Simulation summary

Calculations on Hf5Ti2B2 (Cmmm) with DFT-r2SCAN yield a calculated density of 10.89 g/cm^3, a formation energy with respect to competing phases of 81 meV per atom, an atomisation energy per atom of 6.27 eV atom⁻¹ and a N(EF) of 0.92 per eV per atom.
Calculations on Cs₃MnBr₅ (#140) with r2SCAN+U+rVV10 yield a formation enthalpy of -1.8 eV atom⁻¹.
Calculations on Sc₂B (#164) with DFT-r2SCAN yield an average volume per atom of 17 Å3/atom.
With a photovoltaic cell's simulation (drift-diffusion, with HSE06's gap and AMSET on r2SCAN's bands), we obtain for Ba₂OSe (#59) (light: 405, lifetime: 1, gap: HSE06, bands: semilocal) a power conversion efficiency under 405 nm laser illumination of 47.1 %, a PV cell open circuit voltage under laser light (λ = 405 nm) of 2.33 V, an Isc per watt of incident laser power at 405 nm of 283 mA/W and a fill factor under 405 nm laser illumination of 71 %.
With r2SCAN+rVV10, we obtain for Zr2AlSb2 (P21) a calculated density of 6.97 g/cm^3, a formation energy with respect to competing phases of 44 meV per atom, an atomisation energy per atom of 4.94 eV atom⁻¹ and a N(EF) of 0.39 per eV per atom.
Calculations on LiAgAl₂Te₄ (#82) with DFT-HSE06 yield a theoretical VBM–CBM gap of 2.8 eV.
Calculations on ScTi4Co3Pd12 (R3m) with DFT-r2SCAN yield a Young's modulus of 214 GPa.
With DFT-r2SCAN, we obtain for VCo₃Zn₂ (#164) a total magnetic moment per atom of 0.0 Bohr magnetons per atom.
Calculations on the (103) surface of HgBeTe2 (I-42d) with r2SCAN+rVV10 yield a surface energy γ of 0.5 J m⁻².
Calculations on RuVO₅ (#25) with r2SCAN+rVV10 yield a maximum local magnetic moment of 0.93 μB, a magnetization of 0.00 T and an energy of the lowest non-ferromagnetic order relative to the ferromagnetic state of -51.5 meV per magnetic atom.
Calculations on ScF₃ (#191) with DFT-r2SCAN yield a theoretical VBM–CBM gap of 7.0 eV.
With DFT-r2SCAN, we obtain for Ta₂Fe₃Cu (#194) a formation enthalpy of 0.0 eV atom⁻¹.
Calculations on TaNb₇Mn₁₆Sn₈ (#225) with DFT-r2SCAN yield a formation enthalpy of -0.1 eV atom⁻¹.
With r2SCAN+rVV10, we obtain for ScAlSiO₅ (#14) a calculated density of 3.33 g/cm^3, a formation energy with respect to competing phases of 30 meV per atom and an atomisation energy per atom of 6.80 eV atom⁻¹.
Calculations on a (101̄7) slab of SrZrO₃ (#148) with DFT-r2SCAN yield a surface energy γ of 0.9 J m⁻².
With DFT-r2SCAN, we obtain for TiWO₄ (#11) a bulk modulus K of 197 GPa.
With DFT-r2SCAN, we obtain for CeRe₄Al₂ (#65) a maximum local magnetic moment of 0.79 μB, a magnetization of 0.00 T, an absolute DOS spin polarization at EF of 0.00 % and an energy of the lowest non-ferromagnetic order relative to the ferromagnetic state of -10 meV per magnetic atom.
Calculations on GdNbSiN₄ (#9) with DFT-r2SCAN yield an average volume per atom of 15 Å3/atom.
Calculations on Mn₂FeReO₆ (#146) with r2SCAN+U yield an average volume per atom of 11 Å3/atom.
With r2SCAN+U, we obtain for MgTi3V9O16 (R-3m) a stabilisation energy of the lowest-energy order found (collinear or non-collinear) with respect to the candidate's own magnetic order of 12.4 meV per magnetic atom, a non-collinear energy gain ΔE at fixed cell and atomic positions of 17.6 meV per magnetic atom, a ∠(Si, Sj) for the closest spins that are neither parallel nor antiparallel of 120 deg, a noncollinear stabilization energy relative to the most stable collinear configuration of 12.4 meV per magnetic atom, a stabilisation energy of non-coplanar magnetic order with respect to the lowest-energy planar or collinear order of 0.0 meV per magnetic atom and an energy gain of the most stable spin configuration, collinear or otherwise, over ferromagnetic alignment of 228 meV per magnetic atom.
With r2SCAN+rVV10, we obtain for Mn₅As₂Te₂ (#115) an average volume per atom of 24 Å3/atom.
Calculations on Ga₃TiO₆ (#11) with r2SCAN+U yield a calculated density of 5.38 g/cm^3 and a formation energy with respect to competing phases of 27 meV per atom.
With r2SCAN+rVV10, we obtain for Y2MnBBi (Cmmm) (remark: the magnetic order is undecided) a maximum local magnetic moment of 3.75 μB, a magnetization of 0.00 T, an absolute DOS spin polarization at EF of 1 % and an energy of the lowest non-ferromagnetic order relative to the ferromagnetic state of -134 meV per magnetic atom.
Calculations on AlPO4 (P42/mmc) with DFT-r2SCAN yield a total magnetic moment per atom of 0.0 Bohr magnetons per atom.